Sr2SnNbO6 (space group P4/mmm) by PBE (remark: doubtful: it includes the strain energy of another functional's geometry) → ΔE_f -2.5 eV per atom
Sn3Si (space group R3m) by PBE → ΔE_f 0.1 eV per atom
silver indium telluride (AgInTe2) (space group R3m) by PET-MAD-S 1.6 (machine-learned potential) → ΔE_f -0.3 eV per atom [lab value: AgInTe2 (I-42d): formation enthalpy -123 kJ/mol, or -0.3187 eV/atom]
tetragonal strontium stannate by SevenNet-0+D3(BJ) (machine-learned potential) → ΔE_f -2.4 eV per atom
PtIr2NiSi4 (space group Pm) by r2SCAN+rVV10 (remark: doubtful: it includes the strain energy of another functional's geometry) → ΔE_f -0.7 eV per atom
Na2LiNbO4 (space group P-6m2) by MACE-MPA-0 (machine-learned potential) → ΔE_f -2.0 eV per atom
AuSb2GaTe5 (space group P-3m1), P-3m1 order with 0% unlike pairs by rVV10 → ΔE_f -0.1 eV per atom
NbSiC2 (space group Pm) by r²SCAN → ΔE_f 0.0 eV per atom
Ge7Sn (space group Pmn21) by PBEsol → ΔE_f 0.0 eV per atom
Zr2CSi (space group Pmmn) by vdW-DF (remark: doubtful: it includes the strain energy of another functional's geometry) → ΔE_f -0.7 eV per atom
Cs3Tl2Cl5 (space group P4/mmm) by LDA (remark: doubtful: it includes the strain energy of another functional's geometry) → ΔE_f -1.6 eV per atom
Sr2Mn7F18 (space group P-1) by PBE+U → ΔE_f -3.2 eV per atom
barium hydride (BaH2) (space group Fm-3m) by SevenNet-l3i5+D3(BJ) (machine-learned potential) → ΔE_f -0.6 eV per atom [lab value: BaH2 (orthorhombic, Pnma): formation enthalpy -41 kcal/mol]
cubic Laves phase LuAl2 by PW91 → ΔE_f -0.5 eV per atom
CaAl2Si2-type BaCd2As2 by PET-OMAD-S (machine-learned potential) → ΔE_f -0.6 eV per atom
B6N5As (space group R32) by r2SCAN+rVV10 → ΔE_f -0.8 eV per atom
Mg2PbSe2S (space group Cmc21) by r²SCAN → ΔE_f -1.2 eV per atom
Mn3GaN (space group Pm-3m) by PBE → ΔE_f -0.3 eV per atom
tantalum diselenide (TaSe2) (space group P63/mmc) by r2SCAN+rVV10 (remark: doubtful: it includes the strain energy of another functional's geometry) → ΔE_f -0.9 eV per atom
Ge2SSe (space group R-3m) by r²SCAN → ΔE_f -0.2 eV per atom
PbS (space group Cmcm) by rev-vdW-DF2 → ΔE_f -0.6 eV per atom [lab value: PbS (Fm-3m): formation enthalpy -100.4 kJ/mol (298 K)]
Ga12P6As3BiSb2 (space group P1) by PET-OMat-S+D3(BJ) (machine-learned potential) → ΔE_f -0.2 eV per atom
CrTaC2 (space group P4/mmm) by PBEsol → ΔE_f -0.2 eV per atom
PZT 50/50 (Pb2ZrTiO6) (space group Amm2) by r²SCAN → ΔE_f -2.7 eV per atom